Compound, Space group, System, Theory, Remark, Result
CsLi7P4O14(0 0 1) slab, #2, -, r²SCAN, -, energy of adsorption of H2O at a metal or metalloid ion site -0.89 eV; energy of adsorption of NH3 at a metal or metalloid ion site -0.65 eV; E_ads(H2O) − E_ads(NH3) on a metal or metalloid ion -0.24 eV
wolframite-type manganese(II) molybdate(0 1 0) slab, -, -, r2SCAN+U, -, energy of adsorption of H2O at a metal or metalloid ion site -0.80 eV; energy of adsorption of NH3 at a metal or metalloid ion site -0.97 eV; E_ads(H2O) − E_ads(NH3) on a metal or metalloid ion 0.17 eV
VO, Pmmn, "(100) surface, on: cation", r2SCAN+U, with the H2O split, energy of adsorption of H2O at a metal or metalloid ion site -2.57 eV
V2In2O7(0 1 0) slab, #12, -, r2SCAN+U, -, energy of adsorption of H2O at a metal or metalloid ion site -0.63 eV
KTaB2O6, Pmn21, (010) surface, r²SCAN, -, energy of adsorption of H2O at a metal or metalloid ion site -0.77 eV; energy of adsorption of NH3 at a metal or metalloid ion site -0.59 eV; E_ads(H2O) − E_ads(NH3) on a metal or metalloid ion -0.19 eV
hexagonal strontium nickelate(10-10) slab, -, -, r2SCAN+U, -, energy of adsorption of H2O at a metal or metalloid ion site -0.94 eV; energy of adsorption of NH3 at a metal or metalloid ion site -0.71 eV; E_ads(H2O) − E_ads(NH3) on a metal or metalloid ion -0.23 eV
ScWO4, Cmmm, (010) surface, r2SCAN+U, -, energy of adsorption of H2O at a metal or metalloid ion site -1.04 eV; energy of adsorption of NH3 at a metal or metalloid ion site -1.13 eV; E_ads(H2O) − E_ads(NH3) on a metal or metalloid ion 0.09 eV
aluminium orthovanadate(0 1 -1) slab, #2, -, r2SCAN+U, -, energy of adsorption of H2O at a metal or metalloid ion site -1.63 eV; energy of adsorption of NH3 at a metal or metalloid ion site -1.74 eV; E_ads(H2O) − E_ads(NH3) on a metal or metalloid ion 0.11 eV
V4BaO10(0 0 1) slab, #2, "on: cation, u: V 3", r2SCAN+U with 3 eV on V, -, energy of adsorption of H2O at a metal or metalloid ion site -0.54 eV; energy of adsorption of NH3 at a metal or metalloid ion site -0.65 eV; E_ads(H2O) − E_ads(NH3) on a metal or metalloid ion 0.11 eV
manganese metatitanate-I(0001) slab, -, -, r2SCAN+U, -, energy of adsorption of H2O at a metal or metalloid ion site -0.88 eV; energy of adsorption of CO at a metal or metalloid ion site -0.46 eV; E_ads(CO) − E_ads(H2O) on a metal or metalloid ion 0.42 eV
Ti4Ba3O9(2 0 1) slab, #5, -, r2SCAN+U, with the H2O split, energy of adsorption of H2O at a metal or metalloid ion site -1.32 eV; E_ads(H2O) − E_ads(NH3) on a metal or metalloid ion -0.49 eV
Ba2Ti13O22, Cc, (010) surface, r2SCAN+U, with the H2O split, energy of adsorption of H2O at a metal or metalloid ion site -1.53 eV; E_ads(H2O) − E_ads(NH3) on a metal or metalloid ion -0.18 eV
V3Ti2Li3O10(2 1 3) slab, #2, -, r2SCAN+U, -, energy of adsorption of H2O at a metal or metalloid ion site -0.84 eV; energy of adsorption of CO at a metal or metalloid ion site -0.82 eV; E_ads(CO) − E_ads(H2O) on a metal or metalloid ion 0.02 eV
BaAs2O6(0 2 1) slab, #15, -, r²SCAN, -, energy of adsorption of H2O at a metal or metalloid ion site -0.89 eV; energy of adsorption of NH3 at a metal or metalloid ion site -0.76 eV; E_ads(H2O) − E_ads(NH3) on a metal or metalloid ion -0.12 eV
tetragonal BaTiO3, P4mm, (210) surface, r²SCAN, -, energy of adsorption of H2O at a metal or metalloid ion site -0.95 eV; energy of adsorption of NH3 at a metal or metalloid ion site -0.75 eV; E_ads(H2O) − E_ads(NH3) on a metal or metalloid ion -0.20 eV
Sr2GeO4, P21/c, (10-1) surface, r²SCAN, with the H2O split, energy of adsorption of H2O at a metal or metalloid ion site -1.34 eV; E_ads(CO) − E_ads(H2O) on a metal or metalloid ion 1.07 eV
monoclinic MoGd2O6(4 2 -1) slab, -, -, r2SCAN+U, -, energy of adsorption of H2O at a metal or metalloid ion site -1.41 eV; energy of adsorption of NH3 at a metal or metalloid ion site -1.26 eV; E_ads(H2O) − E_ads(NH3) on a metal or metalloid ion -0.14 eV
Mn2VO5, Pnma, "(001) surface, on: cation", r2SCAN+U, -, energy of adsorption of H2O at a metal or metalloid ion site -0.97 eV; energy of adsorption of NH3 at a metal or metalloid ion site -1.17 eV; E_ads(H2O) − E_ads(NH3) on a metal or metalloid ion 0.20 eV
divanadium trioxide(1 1 1) slab, #73, on: cation, r2SCAN+U, with the H2O split, energy of adsorption of H2O at a metal or metalloid ion site -1.34 eV; E_ads(H2O) − E_ads(NH3) on a metal or metalloid ion -0.23 eV
manganosite (manganous oxide), -, (1 0 0) facet, r2SCAN+U, -, energy of adsorption of H2O at a metal or metalloid ion site -0.53 eV; energy of adsorption of CO at a metal or metalloid ion site -0.26 eV; E_ads(CO) − E_ads(H2O) on a metal or metalloid ion 0.27 eV
Ho2Mn2O7, Fd-3m, "(110) surface, on: cation", r²SCAN, with the H2O split, energy of adsorption of H2O at a metal or metalloid ion site -2.89 eV; E_ads(H2O) − E_ads(NH3) on a metal or metalloid ion -1.75 eV
Mg6GeO8, Fm-3m, (100) surface, r²SCAN, -, energy of adsorption of H2O at a metal or metalloid ion site -0.75 eV; energy of adsorption of NH3 at a metal or metalloid ion site -0.69 eV; E_ads(H2O) − E_ads(NH3) on a metal or metalloid ion -0.05 eV
orthorhombic bismuth chromite(1 0 0) slab, -, -, r2SCAN+U, with the H2O split, energy of adsorption of H2O at a metal or metalloid ion site -1.33 eV; E_ads(H2O) − E_ads(NH3) on a metal or metalloid ion -0.12 eV
tapiolite ferrous tantalate(1 0 0) slab, -, -, r²SCAN, -, energy of adsorption of H2O at a metal or metalloid ion site -1.31 eV; energy of adsorption of NH3 at a metal or metalloid ion site -1.51 eV; E_ads(H2O) − E_ads(NH3) on a metal or metalloid ion 0.20 eV
V4Ni2O9(0 1 0) slab, #9, -, r2SCAN+U, -, energy of adsorption of H2O at a metal or metalloid ion site -1.46 eV; energy of adsorption of NH3 at a metal or metalloid ion site -1.52 eV; E_ads(H2O) − E_ads(NH3) on a metal or metalloid ion 0.06 eV
Na2BeSiO4, P21/c, (001) surface, r²SCAN, -, energy of adsorption of H2O at a metal or metalloid ion site -0.79 eV; energy of adsorption of NH3 at a metal or metalloid ion site -0.65 eV; E_ads(H2O) − E_ads(NH3) on a metal or metalloid ion -0.14 eV
9R-barium manganese trioxide(10-11) slab, #166, -, r2SCAN+U, -, energy of adsorption of H2O at a metal or metalloid ion site -1.02 eV
hexagonal InFeO3(10-10) slab, -, -, r2SCAN+U, with the H2O split, energy of adsorption of H2O at a metal or metalloid ion site -1.38 eV; E_ads(H2O) − E_ads(NH3) on a metal or metalloid ion -0.17 eV
Zn2CdO3(0 1 0) slab, #9, -, r²SCAN, -, energy of adsorption of H2O at a metal or metalloid ion site -1.30 eV; energy of adsorption of NH3 at a metal or metalloid ion site -1.30 eV; E_ads(H2O) − E_ads(NH3) on a metal or metalloid ion 0.00 eV
Mn4CaO8(0 1 1) slab, #2, -, r²SCAN, -, energy of adsorption of H2O at a metal or metalloid ion site -1.01 eV; energy of adsorption of NH3 at a metal or metalloid ion site -0.97 eV; E_ads(H2O) − E_ads(NH3) on a metal or metalloid ion -0.05 eV
fergusonite yttrium orthoniobate(0 1 0) slab, -, -, r²SCAN, -, energy of adsorption of H2O at a metal or metalloid ion site -1.02 eV; energy of adsorption of NH3 at a metal or metalloid ion site -0.96 eV; E_ads(H2O) − E_ads(NH3) on a metal or metalloid ion -0.06 eV
Hf3GeO8, I-42m, (001) surface, r²SCAN, with the H2O split, energy of adsorption of H2O at a metal or metalloid ion site -1.35 eV; E_ads(H2O) − E_ads(NH3) on a metal or metalloid ion -0.15 eV